Task: estimate the r2SCAN+rVV10 result for BaH2 (100) deposited on cubic ZnS (110).
Answer: W_sep 1.12 J m-2, shortest distance across the interface 1.63 Å and interface dipole -1.82 eV

Task: estimate the r2SCAN+rVV10 with HSE06 band edges result for Ga2AsP (112) [zincblende (110)] on top of rhombohedral LaAlO3 (10-14).
Answer: Ev(Ga2AsP) - Ev(LaAlO3) 3.79 eV and Ec(Ga2AsP) - Ec(LaAlO3) 0.306 eV